Simulation summary

Calculations on Ta4FeC2 [Cmcm] with r2SCAN yield a states at the Fermi level per eV per atom of its element (Ta 5d) of 0.42, a states at the Fermi level per eV per atom of its element (Fe 3d) of 0.86 and a states at the Fermi level per eV per atom of its element (C 2p) of 0.092. Calculations on CaRh2 [Fd-3m] with r2SCAN yield a states at the Fermi level per eV per atom of its element (Ca 3d) of 0.12 and a states at the Fermi level per eV per atom of its element (Rh 4d) of 1.54. Calculations on La₂Ru₁₂P₇ [P6̄, No. 174] with r2SCAN yield a states at the Fermi level per eV per atom of its element (La 5d) of 0.34, a states at the Fermi level per eV per atom of its element (La 4f) of 0.073, a states at the Fermi level per eV per atom of its element (Ru 4d) of 0.53 and a states at the Fermi level per eV per atom of its element (P 3p) of 0.14. With r2SCAN, we obtain for Zr6PdP2 [P-62m] a states at the Fermi level per eV per atom of its element (Zr 4d) of 0.88, a states at the Fermi level per eV per atom of its element (Pd 4d) of 0.19 and a states at the Fermi level per eV per atom of its element (P 3p) of 0.10. Calculations on La₄Zn₂Al [R3̄m, No. 166] with r2SCAN yield a states at the Fermi level per eV per atom of its element (La 5d) of 1.02, a states at the Fermi level per eV per atom of its element (La 4f) of 0.084, a states at the Fermi level per eV per atom of its element (Zn 3d) of 0.014 and a states at the Fermi level per eV per atom of its element (Al 3p) of 0.17. With r2SCAN, we obtain for LiRh2Ga [Fm-3m] a states at the Fermi level per eV per atom of its element (Rh 4d) of 0.73, a states at the Fermi level per eV per atom of its element (Ga 4s) of 0.070 and a states at the Fermi level per eV per atom of its element (Ga 4p) of 0.33. With r2SCAN, we obtain for Mn₃Au₇ [C2/m, No. 12] a states at the Fermi level per eV per atom of its element (Mn 3d) of 0.32 and a states at the Fermi level per eV per atom of its element (Au 5d) of 0.089. With r2SCAN+U, we obtain for Li₄FeO(PO₄)₂ [C2/m, No. 12] a states at the Fermi level per eV per atom of its element (Fe 3d) of 0.29, a states at the Fermi level per eV per atom of its element (P 3p) of 0.001 and a states at the Fermi level per eV per atom of its element (O 2p) of 0.16. Calculations on Sc₄C [P3̄m1, No. 164] with r2SCAN yield a states at the Fermi level per eV per atom of its element (Sc 3d) of 0.65 and a states at the Fermi level per eV per atom of its element (C 2p) of 0.019. With r2SCAN, we obtain for CaCuAgSi2 [I-4m2] a states at the Fermi level per eV per atom of its element (Ca 3d) of 0.22, a states at the Fermi level per eV per atom of its element (Cu 3d) of 0.11, a states at the Fermi level per eV per atom of its element (Ag 4d) of 0.074 and a states at the Fermi level per eV per atom of its element (Si 3p) of 0.35. Calculations on Nd₃Co₄Sn₁₃ [Pm3̄n, No. 223] with r2SCAN yield a states at the Fermi level per eV per atom of its element (Nd 5d) of 0.40, a states at the Fermi level per eV per atom of its element (Co 3d) of 0.47, a states at the Fermi level per eV per atom of its element (Sn 5s) of 0.041 and a states at the Fermi level per eV per atom of its element (Sn 5p) of 0.24. Calculations on CaYNiS₃ [Cmcm, No. 63] with r2SCAN yield a states at the Fermi level per eV per atom of its element (Ca 3d) of 0.036, a states at the Fermi level per eV per atom of its element (Y 4d) of 0.15, a states at the Fermi level per eV per atom of its element (Ni 3d) of 1.33 and a states at the Fermi level per eV per atom of its element (S 3p) of 0.13. Calculations on Sc3Ni2Ir [P-3m1] with r2SCAN yield a states at the Fermi level per eV per atom of its element (Sc 3d) of 0.42, a states at the Fermi level per eV per atom of its element (Ni 3d) of 0.52 and a states at the Fermi level per eV per atom of its element (Ir 5d) of 0.27. Calculations on NbCoNiGa [F4̄3m, No. 216] with r2SCAN yield a states at the Fermi level per eV per atom of its element (Nb 4d) of 0.67, a states at the Fermi level per eV per atom of its element (Co 3d) of 0.47, a states at the Fermi level per eV per atom of its element (Ni 3d) of 0.74, a states at the Fermi level per eV per atom of its element (Ga 4s) of 0.008 and a states at the Fermi level per eV per atom of its element (Ga 4p) of 0.10. Calculations on Sr₂Ag₂BiAs [P6̄m2, No. 187] with r2SCAN+rVV10 yield a states at the Fermi level per eV per atom of its element (Sr 4d) of 0.005, a states at the Fermi level per eV per atom of its element (Ag 4d) of 0.004, a states at the Fermi level per eV per atom of its element (Bi 6s) of 0.00, a states at the Fermi level per eV per atom of its element (Bi 6p) of 0.035, a states at the Fermi level per eV per atom of its element (As 4s) of 0.008 and a states at the Fermi level per eV per atom of its element (As 4p) of 0.016. With r2SCAN, we obtain for CaPt₆B₄ [P3̄m1, No. 164] a states at the Fermi level per eV per atom of its element (Ca 3d) of 0.052, a states at the Fermi level per eV per atom of its element (Pt 5d) of 0.26 and a states at the Fermi level per eV per atom of its element (B 2p) of 0.27.